DFT results

[HSE06] Pt4Ge4TeS3 (R3) (remark: doubtful: it includes the strain energy of another functional's geometry): energy of mixing from PtGeTe and PtGeS in the P213 structure = 53.66 meV/atom